First-principles data

With PBEsol on HSE06 geometries, we obtain for Cu on C's site in C (space group Fd-3m) (charge -1, spin 1, about C2v symmetry, nucleus: C with 4 C at 1.53 to 1.55 Å, 3.97 Å from the atom with the most spin, mean of 4 alike) an isotropic ¹³C hyperfine coupling constant of 11.8 MHz, a dipolar part of the ¹³C hyperfine interaction, (A∥ − A_iso)/2 of 1.75 MHz and a net spin within the atom's Voronoi cell of 0.026 electrons.
With HSE06 hybrid DFT, we obtain for H_i near the a-HfO2/a-In3GaZn2O8 interface (3.6 Å into the amorphous In3GaZn2O8 from interface 2, bonded to 1 O at charge +1, bonded to 1 In at charge -1) (remark: one site in one model; one charge is only metastable; this method missed its lab check; includes rebonding) a mass-weighted displacement ΔQ between charge states +1 and -1 of 13.4 amu^½ Å.
Calculations on gaseous c-C4F8O⁺ (doublet, cation of: octafluorotetrahydrofuran) with ωB97X-D3(BJ) yield a ZPE correction of 1.425 eV.
With r2SCAN meta-GGA, we obtain for an As_{Ga} center in β-gallium oxide (space group C2/m) (octahedral Ga site, charge +2) an As–O distance (5th to 6th nearest O atoms) of 1.91 Å and a k_stretch(As–O) for the 5th–6th nearest O of 3.2 eV/Å².
Calculations on C_{i}–O_{i} in diamond cubic silicon (space group Fd-3m) (charge +1, spin 1/2, about Cs symmetry) with HSE06 hybrid DFT (remark: sensitive to the k-mesh) yield a summed spin population Σρ(C) of 0.54 electrons, a summed spin population Σρ(O) of 0.00 electrons and a summed spin population Σρ(Si) of 0.46 electrons.
Calculations on the gas-phase electron-impact dissociative ionization Ga(AsH3) + e⁻ → AsH3⁺ + Ga + 2e⁻ with B2GP-PLYP-D3(BJ)//ωB97X-D3(BJ) (remark: not checked against measurements) yield a 0 K thermochemical threshold energy of 9.86 eV.
Calculations on the aqueous cleavage of the Si-O bond of Si(OSiH3)F2-OSiH3 (a cluster model of SiO2) by water (helped by H2SO4) (3 further explicit waters, etchant at 1 mol/L, its parts already together, associative path) with LC-ωPBE-D3(BJ)/SMD//B3LYP-D4 (remark: this method missed its lab check; the change with temperature is unreliable) yield a log10(k_Eyring/s⁻¹) per bond at 80 °C with 1 mol/L pre-associated etchant of 1.8 and a log10(k_Eyring/s⁻¹) per bond at 160 °C with 1 mol/L pre-associated etchant of 1.9.
Calculations on a Si dangling bond (backed by one Ge, one O and one Si) near the interface of HfO2/SiO2 on Si0.5Ge0.5(001) strained to Si (0.7 Å into the Si0.5Ge0.5 from interface 1, the upper (001) face of Si0.5Ge0.5 against SiO2, total charge 0, reaction: Si• + H2 → Si-H + H) with RPBE (remark: one path at one site in one model; the released atom ends up bonded, not free; the same calculation in HSE06 missed its lab check) yield an E_IS − E(DB⁰) − E(H2, gas) of 0.37 eV, a ΔE_TS vs. DB⁰ + H2(g) of 1.18 eV and a ΔE_rxn (separated reactants → separated products) of 1.27 eV.
With PBEsol ΔSCF on r2SCAN+rVV10 geometries, we obtain for a surface Si atom (bonded to 4 Ti and 3 Si, and to Si of the adsorbate; level with the adsorbate-free surface's top heavy atom) beside reacted SiH2(NHtBu)2 (split into C8H21N2Si (on Si and Ti) and H (on Si)) on clean C54-TiSi2(001) (coverage 0.64 per nm²) (remark: its lab check passed, but had no case like this; the thin slab distorts; the surface is metastable, as it has a lower form; other products may be lower) a Si 2p3/2 binding energy (referenced to the Fermi level, calibrated to one measured line) of 99.39 eV and a ΔBE(Si 2p3/2) vs. the substrate peak of 0.23 eV.
Calculations on H loss from cyclic C(CH2CH3)(SiH3)CHCHCHCH* to cyclic C(CH2CH3)(SiH2)CHCHCHCH* and adsorbed H on Si-terminated CoSi2(111) with RPBE//rev-vdW-DF2 (remark: not checked against measurements) yield a ΔE of reaction with adsorbates at infinite separation of -0.56 eV.
With r2SCAN on r2SCAN+rVV10 geometries, we obtain for a surface W atom (bonded to H and 10 W; level with the adsorbate-free surface's top heavy atom; one of 3 alike) beside reacted Zr(NMe2)4 (split into C8H23N4Zr (on W) and H (on W)) on pristine tungsten (110) substrate (coverage 0.88 per nm²) (remark: other products may be lower) a net Bader charge of the tungsten atom in the ground state of 0.08 e, a q_Bader(W) with the core hole (hole charge included) of -0.49 e and an initial-state W 4f7/2 CLS range over like atoms (max − min) of 0.07 eV.
With r2SCAN+rVV10, we obtain for AlMe2(OiPr) adsorbed on bare Ir(111) (coverage 0.98 per nm², intact) (remark: partly dissociated, with a bond stretched by over 18%) a surface distortion energy of 0.34 eV, a distortion energy of the adsorbate, E_dist,ads of 2.71 eV, an adsorbate-slab interaction energy, excluding deformation energies of -5.95 eV and an E_ads,nl (nonlocal dispersion part of the adsorption energy) of -0.82 eV.
With r2SCAN ΔSCF on r2SCAN+rVV10 geometries, we obtain for a C atom (bonded to H and 2 C; the higher in binding energy of 2 such) of gaseous pyridine (isolated molecule) an E_B(C 1s) (E_vac = 0, calibrated to one experimental line) of 291.01 eV, a ΔBE(C 1s) vs. gas-phase CH4 (reference C bonded to 4 H) of 0.17 eV, a C 1s binding-energy shift excluding final-state relaxation, relative to C coordinated to 4 H in gaseous CH4 of 1.33 eV and a C 1s core-level shift minus its initial-state part, relative to C bonded to 4 H in gas-phase CH4 of -1.16 eV.
With LAK on r2SCAN geometries, we obtain for an H atom (neighbours Zn at 1.66 Å (which has 3 O), In at 2.07 Å (5 O); nearest O at 2.55 and 2.58 Å) at interstitial H (charge -1; as H on metal; nearest metals Zn at 1.7 Å, In at 2.1 Å, Ga at 2.2 Å, In at 3.2 Å and In at 3.7 Å) in non-crystalline In–Ga–Zn oxide with [In]:[Ga]:[Zn] = 4:1:1 (remark: such values missed their lab check, which had only other elements; a learned potential made the glass; usually not the lowest form at this charge; includes a lasting rearrangement of the glass) a ²H quadrupole coupling C_Q (eQV_zz/h) of 0.054 MHz and a quadrupolar asymmetry parameter η_Q of 0.52.
Calculations on one NH3 molecule in amorphous SiO2 (densified) (at one cell's bottleneck, in a ring of 8 Si and 8 O atoms, centred 1.9 Å from the nearest atom of the undisturbed glass, closest contact H to O 1.99 Å) with r2SCAN+rVV10 (remark: the glass is a bond-switching model) yield a site-to-site jump distance across the barrier of 2.9 Å, a largest shift in position of a glass atom from before to after the hop of 0.3 Å, an energy barrier for that single jump from its higher-energy side at coarser settings of 0.88 eV and a hopping barrier for that one jump from its deeper minimum, using coarser settings of 1.40 eV.
With CCSD(T)//ωB97X-D3(BJ), we obtain for the gas-phase dissociative electron attachment e⁻ + Fe(CO)2 → Fe(CO)⁻ + CO (remark: not checked against measurements; some of this molecule's thresholds have a large triples correction; spin-contaminated) a 0 K thermochemical threshold energy of 0.45 eV.
With scalar-relativistic r2SCAN, we obtain for the Os–Bi pair (neutral atoms, isolated) (lowest electronic state found, positive if the Bi end is positive) a dipole moment μ at an interatomic distance of 1 Å of 2.27 D, a dipole moment μ at an interatomic distance of 1.1 Å of 1.58 D, a dipole moment μ at an interatomic distance of 1.2 Å of 1.30 D, a dipole moment μ at an interatomic distance of 1.3 Å of 1.36 D, a dipole moment μ at an interatomic distance of 1.4 Å of 1.27 D and a dipole moment μ at an interatomic distance of 1.5 Å of 1.25 D.
With r2SCAN+rVV10, we obtain for HfO2:Sr (Pca2₁, 3.12% cation-site substitution, 1.56% of O sites vacant for charge balance) ((001) film at +3% biaxial strain, one quasi-random Hf31SrO63 cell) a calculated density of 9.871 g cm⁻³ and an effective polar optical phonon frequency of 264 cm-1.
With DFT-LDA, we obtain for a 7-layer stack of WSe2 in AbA BcB CaC AbA BcB CaC AbA stacking (sites lettered from the bottom, anions in capitals) (remark: not checked against measurements; the LDA lacks long-range dispersion) an E_b per interface of 12.44 meV/Å^2.
With RPBE ΔSCF on r2SCAN+rVV10 geometries, we obtain for an F atom (bonded to W, and to Al of the surface; F-W 2.18 Å, F-surface Al 1.86 Å; one of 2 alike) of intact adsorbed WF6 on pristine RuAl (110) facet (coverage 1.00 per nm²) (remark: its lab check passed, but had no case like this; partly dissociated, with a bond stretched by over 18%; at best metastable, as a reacted form is lower) a F 1s binding energy (referenced to the Fermi level, calibrated to one measured line) of 684.49 eV.
With B3LYP-D4/C-PCM with no outer waters, we obtain for the monocation [Al(HO2)2(H2O)4]⁺ in water solution (octahedral, singlet, ligand bound by 2 O, protonated at O ×2; ligand, in any protonation state: peroxide) a bond length r(O-H) at the H bearing the most positive charge of 0.972 Å, a zero-point energy correction of 357.4 kJ mol⁻¹ and an Al coordination number of 6.
Calculations on a Cu_{In} center in zinc-blende indium phosphide (charge -2, no free-carrier scattering, 1e20 defects/cm³) with r2SCAN + T-matrix and Boltzmann transport (remark: this method missed its lab check on dopants that give free carriers; the defect's scattering is probably a little low; the change in the bonds probably reaches beyond the atoms calculated) yield a relative lowering of the 300 K lattice thermal conductivity of 39 % and a defect contribution to the thermal resistivity at 300 K of 10 m K/kW.
Calculations on ZnO (hexagonal, P63mc) with 6.25% Hf occupancy on the Zn site (2.6×10²¹ cm⁻³) (periodic array of neutral dopants, at the undoped r2SCAN lattice, no spin-orbit coupling) with r2SCAN meta-GGA (remark: not checked against measurements) yield an E_F − E_C (undoped host with the same number of electrons in jellium) of 2.436 eV.
Calculations on the WS2 monolayer supported on a polar α-In2Se3-like Al2Se3 monolayer (2×2 on √3×√3 cells, rotated by 30°, the polar layer strained to fit, the polar layer's dipole towards WS2, which lies on its fourfold side) with HSE06 on r2SCAN+rVV10 geometries (remark: not checked against measurements) yield an energy of the WS2 valence-band top with respect to the polar layer's valence-band top of -1.125 eV, an E_V − E_vac for WS2 (E_vac taken beneath the polar layer) of -8.021 eV, a ΔE_C (WS2 − polar layer) of -1.097 eV and an E_CBM(WS2) − E_vac(below the polar layer) of -5.770 eV.
Calculations on the B–Pb pair (neutral atoms, isolated) (lowest electronic state found, relative to the separate atoms) with scalar-relativistic CCSD(T) (remark: not checked against measurements; lacks spin-orbit coupling, which matters here) yield a potential energy of interaction with the atoms 0.8 Å apart of 143.1 eV, a potential energy of interaction with the atoms 0.9 Å apart of 89.40 eV, a potential energy of interaction with the atoms 1 Å apart of 57.14 eV, a potential energy of interaction with the atoms 1.1 Å apart of 36.92 eV, a potential energy of interaction with the atoms 1.2 Å apart of 23.78 eV and a potential energy of interaction with the atoms 1.3 Å apart of 15.04 eV.
With rev-vdW-DF2, we obtain for the elementary step Al(C2H5)2* + * → Al(C2H5)* + C2H5* on Al-terminated Al3Ta(110) (remark: this method missed its lab check; no saddle was found on the path; the top lies below the separated reactants or products) a ΔE_max of the proposed path vs. adsorbed reactant of 0.08 eV.
Calculations on a 5-layer stack of BN in Ab Ba Ab Ba Ab stacking (sites lettered from the bottom, anions in capitals) with rev-vdW-DF2 with spin-orbit coupling (remark: not checked against measurements) yield a site-averaged electrostatic potential difference φ_2 − φ_1 (layers indexed bottom to top) of 28.6 mV, a site-averaged electrostatic potential difference φ_3 − φ_2 (layers indexed bottom to top) of 1.6 mV, a site-averaged electrostatic potential difference φ_4 − φ_3 (layers indexed bottom to top) of -1.6 mV and a site-averaged electrostatic potential difference φ_5 − φ_4 (layers indexed bottom to top) of -28.6 mV.
With PBEsol (partly with r2SCAN force constants) + T-matrix and Boltzmann transport, we obtain for a C_{O} center in bixbyite indium oxide (space group Ia-3) (charge +4, C relaxed off the site, like an interstitial beside a vacancy, no free-carrier scattering, 1e20 defects/cm³) (remark: the same calculation in r2SCAN missed its lab check on dopants that give free carriers; the defect's scattering is probably a little low; the change in the bonds probably reaches beyond the atoms calculated; rough, as an atom is too loosely held to be harmonic) a relative lowering of the 300 K lattice thermal conductivity of 35 % and a defect contribution to the thermal resistivity at 300 K of 42 m K/kW.
Calculations on W solute at the Cu Σ5(310)[001] STGB (fcc) (1.24 solute atoms per nm²) with DFT (PBEsol) (remark: the same calculation in r2SCAN missed its lab check) yield an E_seg at the most stable site (reference: most stable site in bulk Cu, negative = bound) of -0.72 eV.
Calculations on CH3CH2CH2CH2(ads) → CH3CH2CH2CH(ads) + H(ads) on IrAl(110) with mixed Al/Ir termination with rev-vdW-DF2 (remark: this method missed its lab check) yield a barrier height from the adsorbed reactant to the transition state of 0.58 eV.
With optB88-vdW//rev-vdW-DF2, we obtain for the bond scission of adsorbed CH3CH2CH2CH that gives CH3CH2CH2C* and H* on cobalt (0001) (remark: not checked against measurements) a ΔE of reaction with adsorbates at infinite separation of -0.57 eV.
Calculations on an O atom (bonded to 1 Ga and 1 Zn; to 1 In, 1 Ga and 1 Zn without the defect; 2.34 Å from the defect) at interstitial H (charge -1; as a hydroxyl; nearest metals Ga at 2.5 Å, In at 2.8 Å, Zn at 3.1 Å, Ga at 3.2 Å and Zn at 5.4 Å) in amorphous InGaZnO4 of low density (5.24 g/cm³) with HSE06 on r2SCAN geometries (remark: such values missed their lab check; a learned potential made the glass; it may ionize in a larger cell; metals trap two of the electrons, and in HSE06 such forms are almost never as stable as charge +1; includes a lasting rearrangement of the glass) yield a nuclear quadrupole coupling constant C_Q of ¹⁷O of 5.16 MHz.